DFT results

At the rev-vdW-DF2//r²SCAN+rVV10 level, the reaction O-[C3H9Si]* + Hf(OtBu)4 → O-Hf(OtBu)3* + [C3H9Si]OtBu (Hf(OtBu)4 = tetrakis(tert-butoxo)hafnium) at a full inhibitor layer of (dimethylamino)trimethylsilane (bound by SiMe3(NMe2) + H* → SiC3H9* + C2H7N; 2.8 per nm²) on amorphous SiO2 with 4.1 OH per nm² (1.45 nm² cell) (remark: not checked against measurements; one patch of a glass that a learned potential made; the slab has a lower form) shows a transition-state energy (relative to the separated reactants) of 2.25 eV, an activation barrier (from the adsorbed state) of 2.99 eV, a reaction energy (from the separated reactants to the adsorbed products) of 2.03 eV and a reaction energy (from the separated reactants to the separated products) of -0.13 eV.